Simulation summary

vdW-DF2 run on Hg4SeTe3 (P3m1) finished: formation energy from the elements = 0.0 eV/atom
SevenNet-l3i5 (machine-learned potential) run on Mg1 O6 P2 (C2/m) finished: formation energy from the elements = -2.1 eV/atom
LDA run on BaCuZnAl (R3m) finished: formation energy from the elements = -0.2 eV/atom
PET-OMat-S (machine-learned potential) run on N1 Ti1 V1 (P4/nmm) finished: formation energy from the elements = -1.2 eV/atom
vdW-DF3-opt2 run on Ag1 Cd1 K1 Se2 (P2/c) (remark: doubtful: it includes the strain energy of another functional's geometry) finished: formation energy from the elements = -0.6 eV/atom
RPA@r2SCAN run on ZrPtRuZn (F-43m) finished: formation energy from the elements = -0.7 eV/atom
r2SCAN run on Ge2 Sc1 Y1 (Amm2) finished: formation energy from the elements = -0.9 eV/atom
PBEsol run on Ba2 I1 P1 (R-3m) finished: formation energy from the elements = -1.5 eV/atom